## Ca3MgFe2(CO3)6 (space group #147)
DFT (r2SCAN) results
net magnetic moment μ: 0.00 μB/atom

## alpha-Ga4GeO8 (space group #12)
DFT (r2SCAN) results
net magnetic moment μ: 0.00 μB/atom

## rock-salt lead telluride (space group #225)
rev-vdW-DF2 results
net magnetic moment μ: 0.00 μB/atom

## Na2PdH4 (space group #139)
DFT (r2SCAN) results
net magnetic moment μ: 0.00 μB/atom

## NiTaO4 (space group Cmmm)
DFT (r2SCAN) results
net magnetic moment μ: 0.00 μB/atom

## RhZn3 (space group #139)
DFT (r2SCAN) results
net magnetic moment μ: 0.00 μB/atom

## CuAlCr4S8 (space group #216)
DFT (r2SCAN) results
net magnetic moment μ: 0.00 μB/atom

## CrB-type vanadium monoboride
DFT (r2SCAN) results
net magnetic moment μ: 0.00 μB/atom

## Mg2BeN2 (space group #139)
DFT (r2SCAN) results
net magnetic moment μ: 0.00 μB/atom

## Ti10Sn3Sb3 (space group #189)
DFT (r2SCAN) results
net magnetic moment μ: 0.15 μB/atom

## Cu3SiO4 (space group #121)
r2SCAN+U+rVV10 results
net magnetic moment μ: 0.00 μB/atom

## CoNb3S6 (space group #182)
r2SCAN+rVV10 results
net magnetic moment μ: 0.00 μB/atom